Calculated properties

Within vdW-DF-C09, BaZrS₃ (barium zirconium sulfide) (R3̄c, rhombohedral) is found to have a hole effective mass m_h* harmonically averaged over directions of 0.318 mₑ. RbLiCdSe2 (I-4m2) (on the lattice of RbLiCdS2) was studied in r2SCAN, where its calculated E_g^dir equals 2.236 eV.